Calculated properties

Task: estimate the GGA-PBEsol result for Li4GeO4 [Cmcm, #63].
Answer: enthalpy of formation -1.99 eV/atom

Q: What does vdW-DF2 give for VTaO5 [P21/m, #11] (remark: doubtful: it includes the strain energy of another functional's geometry)?
A: The enthalpy of formation is -2.83 eV/atom.

Q: What does GGA-PBE give for AlHf3C [Cmcm, #63] (remark: doubtful: it includes the strain energy of another functional's geometry)?
A: The enthalpy of formation is -0.63 eV/atom.

Task: estimate the DFT-LDA result for D022 TiAl3 [I4/mmm] (remark: doubtful: it includes the strain energy of another functional's geometry).
Answer: enthalpy of formation -0.42 eV/atom
Measurements on it find a formation enthalpy of -35 kcal/mol (298 K).